Formula, Symmetry, System, Functional, Remark, Result
TS3 for Ga–N bond cleavage in Ga(OH)F(H2O)-NHGa(OH)2(H2O) (GaN cluster model) by aqueous HF2⁻, -, "3 further explicit waters, etchant at 1 mol/L, a path on which the metal first binds the new group; at this point: Ga-N breaks and H transfer", B3LYP-D4/C-PCM, -, interatomic distance r(Ga-N) for the bond to the departing group 2.829 Å; magnitude of the imaginary frequency ν‡ 186 cm⁻¹
"O2 adsorbed on fluorinated bixbyite In2O3(111), with 10.1 F per nm²", -, "coverage 0.56 per nm², intact", r²SCAN+rVV10, one of several forms of this termination, "q_ads (Bader, net) 0.01 e; ΔE_vac on adsorption -0.10 eV; magnitude of the net Hirshfeld spin moment on the adsorbate 1.95 μB"
HZO (HfZrO4), Pc, "Ga_Hf–N_O center, polar orthorhombic phase, Hf and Zr in alternate (001) planes, charge +1, spin 1/2, on the O site with 2 Hf and 1 Zr at a mean 2.11 Å, about C1 symmetry, nucleus: Zr with 7 O at 2.04 to 2.31 Å, 3.08 Å from the atom with the most spin", DD-PBE0 on HSE06 geometries, the isotropic part lacks core polarization, anisotropic component (A∥ − A_iso)/2 of the ⁹¹Zr hyperfine tensor -2.84 MHz
a shorted capacitor of polar (Pca21) Hf0.5Zr0.5O2 (001) between Ru(0001) electrodes, -, "8 cation planes thick, ordered alloy, hcp Ru strained to fit the film, abrupt single-domain model, polarization counted from cubic fluorite, polarized from bottom to top, with one O moved from the film's outermost layer into the electrode at the top interface, one per 79 Å², neutral cell, planes counted from the interface that the polarization points away from", r²SCAN+rVV10, not checked against measurements; the electrode is strained by up to 5.9%, ΔE_band relative to E_F at cation plane no. 1 (defective − defect-free) -0.03 eV; ΔE_band relative to E_F at cation plane no. 2 (defective − defect-free) -0.03 eV; ΔE_band relative to E_F at cation plane no. 3 (defective − defect-free) -0.04 eV; ΔE_band relative to E_F at cation plane no. 4 (defective − defect-free) -0.06 eV; ΔE_band relative to E_F at cation plane no. 5 (defective − defect-free) -0.08 eV; ΔE_band relative to E_F at cation plane no. 6 (defective − defect-free) -0.10 eV
SiF2(CH3)2 + HF → SiF3CH3 + CH4 (gas-phase protonolysis), -, -, transition-state theory with Eckart tunneling on ωB97M-V//ωB97X-D3(BJ), this method missed its lab check on rates, common logarithm of the limiting high-pressure reaction probability per collision at 100 °C -22.6; common logarithm of the limiting high-pressure reaction probability per collision at 200 °C -18.8; common logarithm of the limiting high-pressure reaction probability per collision at 300 °C -16.2; common logarithm of the limiting high-pressure reaction probability per collision at 400 °C -14.4
β-silicon carbide, -, "point defect Fe_Si, 3C polytype, charge +1, spin 1/2, about D2d symmetry, nucleus: C with 4 Si at 1.89 Å, 4.74 Å from the atom with the most spin, mean of 8 alike", r²SCAN on HSE06 geometries, the ground state is unsure; may be spin-contaminated; in a test radical the isotropic part was over 25% off the all-electron value, isotropic ¹³C hyperfine coupling constant -1.35 MHz; ¹³C anisotropic hyperfine parameter b (A∥ = a + 2b) -0.54 MHz
non-crystalline In-Ga oxide of metal composition In:Ga = 2:1, -, "In atom (bonded to 5 O at 2.06 to 2.19 Å), defect-free, quenched sample 4", r²SCAN with semicore states, "such values missed their lab check, which had only other elements; a learned potential made the glass", nuclear quadrupole interaction constant C_Q(¹¹⁵In) -170 MHz
bare Cu(100) slab, -, "Cl atom (bonded to Zr, and to Cu of the surface; one of 4 alike) of intact adsorbed ZrCl4, coverage 0.99 per nm²", r²SCAN ΔSCF on r²SCAN+rVV10 geometries, "its lab check passed, but had no case like this", "binding energy of the Cl 2p3/2 photoemission line (zero at the Fermi level, calibrated using one measured line) 198.63 eV"
gas-phase protolysis Rh(hfac)(CO)2 + (CH3)2NNH2 → Rh(CH3N(CH3)NH)(CO)2 + Hhfac, -, "Hhfac: hexafluoroacetylacetone (enol), hfac: hexafluoroacetylacetonate", transition-state theory with Eckart tunneling on ωB97M-V//ωB97X-D3(BJ), this method missed its lab check on rates; a lower saddle may exist; one step's saddle wasn't found in DFT, common logarithm of the high-pressure limiting rate coefficient in cm³ molecule⁻¹ s⁻¹ at 100 °C -21.8; common logarithm of the high-pressure limiting rate coefficient in cm³ molecule⁻¹ s⁻¹ at 200 °C -20.6; common logarithm of the high-pressure limiting rate coefficient in cm³ molecule⁻¹ s⁻¹ at 300 °C -19.7; common logarithm of the high-pressure limiting rate coefficient in cm³ molecule⁻¹ s⁻¹ at 400 °C -19.1
osmium (Os), P6_3/mmc, "point defect N_i, most stable site, N next to 4 Os, N taken from N2 gas", PBEsol on rescaled r²SCAN geometries, the same calculation in r2SCAN missed its lab check on heats of solution, E_sol (no ZPE) 3.06 eV; solution energy including r2SCAN zero-point energy 3.13 eV
non-crystalline In–Ga–Zn oxide with [In]:[Ga]:[Zn] = 4:1:1, -, "In atom (with a share of the trapped electrons; neighbours O at 2.12, 2.32, 2.41, 2.41, 2.53 and 2.64 Å; nearest metal In at 2.87 Å; 2.83 Å from the defect) at interstitial H (charge -1; as a hydroxyl; nearest metals In at 2.5 Å, In at 2.5 Å, Zn at 2.5 Å, In at 2.8 Å and In at 3.0 Å)", LAK on r²SCAN geometries, "such values missed their lab check, which had only other elements; a learned potential made the glass; metals trap two of the electrons, and in HSE06 such forms are almost never as stable as charge +1; includes a lasting rearrangement of the glass", nuclear quadrupole interaction constant C_Q(¹¹⁵In) -370 MHz; electric-field-gradient (EFG) asymmetry η 0.22
"Cl-substituted 2H-WSe2 (P63/mmc, 1% of Se replaced, N_Cl = 3.2×10²⁰ cm⁻³)", -, "bulk layered crystal, periodic array of neutral dopants, at the undoped r2SCAN+rVV10 lattice, no spin-orbit coupling", LAK on r²SCAN+rVV10 geometries, not checked against measurements, ε_F − ε_c for the undoped host with a jellium background at matched electron concentration 0.100 eV
titanium nitride (TiN), Fm-3m, "ordered alloy with Al substituting for 1 of 8 Ti atoms, neutral Ti7AlN8 cell of symmetry Fm-3m, in tension along [100], other stresses relaxed", r2SCAN, not checked against measurements; earlier instabilities weren't tested; the pure host has one before its peak, "ideal tensile strength (ITS, first local maximum in true stress) 33.3 GPa; engineering strain at the peak of the tensile stress–strain curve 15 %; change in ideal tensile strength relative to the pure host -2.3 %"
zinc-blende ZnS(110) with 1 H2S per top Zn (⅓ dissociated into SH and H), -, "C atom (in C2H5Zn; bonded to 2 H, C and Zn) of the adsorbed product of the step S-H* + ZnEt2 → S-ZnEt* + C2H6, coverage 0.82 per nm²", HSE06 ΔSCF on r²SCAN+rVV10 geometries, "its lab check passed, but had no case like this; the surface is metastable, as it has a lower form; the product may have lower forms", "C 1s binding energy (referenced to the vacuum level of the adsorbate-free surface, calibrated to one measured line) 287.44 eV"
gaseous OsI, -, name: osmium monoiodide, binary-encounter-Bethe (BEB) theory on G0W0 levels//ωB97X-D3(BJ), not checked against measurements, electron-impact TICS at 8 eV 0.0811 Å²; electron-impact TICS at 10 eV 0.878 Å²; electron-impact TICS at 12 eV 2.48 Å²; electron-impact TICS at 15 eV 5.05 Å²; electron-impact TICS at 20 eV 8.13 Å²; electron-impact TICS at 30 eV 11.5 Å²
bare hexagonal La2O3(0001), -, "reaction LaCl3(NH3)* + 3 H* (on O) → La vacancy holding 3 H + LaCl3(NH3)(g) at a top La atom (originally bonded to 6 O), 1.20 nm² cell", RPBE//r²SCAN+rVV10, not checked against measurements; a state may be metastable; the last uptake includes an O atom's return to its site, desorption energy (E_des) of the etch product 1.78 eV
zirconium (Zr), P6_3/mmc, Fe_i migration, optB86b-vdW on r²SCAN geometries, not checked against measurements, "solution energy at the highest saddle point, relative to bulk Fe 1.19 eV"
wurtzite zinc oxide, -, "point defect Ag_Zn, charge -1, no free-carrier scattering, 1e20 defects/cm³", r²SCAN + T-matrix and Boltzmann transport, "this method missed its lab check on dopants that give free carriers; the defect's scattering is probably a little low; the longest shear waves are probably too slow; rough, as an atom is too loosely held to be harmonic", "average phonon-defect relaxation rate 1/τ at 0.5 THz, force-constant change only 0.15 ns⁻¹; average phonon-defect relaxation rate 1/τ at 1 THz, force-constant change only 2.9 ns⁻¹"
surface site with coordination number 5 on α-AlF3(01-12), -, "ligand transfer F* + TiCl4 → Cl* + TiFCl3, which hands Cl to a top Al atom (originally bonded to 5 F; already with 1 Cl in place of as many F), 1.92 nm² cell", r²SCAN+rVV10, not checked against measurements; other bonds change too; the ligand ends on another atom, ΔE_r from isolated reactants to desorbed products 0.13 eV
"WCl6* → WCl5* + Cl* on W-precovered, Si-terminated tetragonal WSi2(112) (18.5 W/nm²)", -, 1.24 nm² cell, harmonic transition-state theory on RPBE//rev-vdW-DF2, "the layer is metastable; only an estimate, as no saddle converged", log₁₀ of the surface reaction probability per collision from the gas phase at 300 °C 0.0
isolated Al adatom on clean β-Si3N4(0001), -, -, r²SCAN+rVV10, "this method missed its lab check on metal adatoms; it lies within the top layers, so is no ordinary adatom; the surface is metastable, as it has a lower form", "adatom adsorption energy, E_ads = E(slab+atom) − E(slab) − E(atom) -5.184 eV"
non-crystalline In–Ga–Zn oxide with [In]:[Ga]:[Zn] = 3:2:1, -, "O atom (bonded to 1 In and 2 Ga; 3.92 Å from the defect) at an O vacancy holding two H (charge +2; as one H on metal and a hydroxyl; the missing O was bonded to 1 In, 1 Ga and 1 Zn; nearest metals Zn at 1.9 Å, Ga at 1.9 Å, In at 2.3 Å, Ga at 3.3 Å and In at 3.7 Å)", r2SCAN, such values missed their lab check; a learned potential made the glass, ¹⁷O QCC (C_Q) 4.92 MHz; electric-field-gradient (EFG) asymmetry η 0.21
individual lead adatom on the surface of monolayer 1T-PtS2, -, -, r²SCAN+rVV10, this method missed its lab check on metal adatoms, "adatom adsorption energy, E_ads = E(slab+atom) − E(slab) − E(atom) -1.632 eV"
wurtzite GaN with 16.7% Ca and 16.7% Ti on the cation sublattice, -, "(0001) film at +2% biaxial strain, one quasi-random Ga32Ca8Ti8N48 cell, lowest unconstrained path found for polarization reversal in 48 formula units", r²SCAN+rVV10, not checked against measurements, polarization switching barrier 73.4 meV per formula unit